Task: estimate the transition-state theory with Eckart tunneling on PBE0-D3(BJ)//ωB97X-D3(BJ) result for the gas-phase reaction SiCl(CH3)3 + Si(OH)(NH2)3 → Si(CH3)3(OSi(NH2)3) + HCl (second reactant: a molecular model of a silanol on nitride; surface modeled: silicon nitride) (remark: not checked against measurements).
Answer: log10 of the rate constant in cm³ molecule⁻¹ s⁻¹ (100 °C, high-pressure limit) -28.7, log10 of the rate constant in cm³ molecule⁻¹ s⁻¹ (200 °C, high-pressure limit) -26.0, log10 of the rate constant in cm³ molecule⁻¹ s⁻¹ (300 °C, high-pressure limit) -24.2 and log10 of the rate constant in cm³ molecule⁻¹ s⁻¹ (400 °C, high-pressure limit) -23.0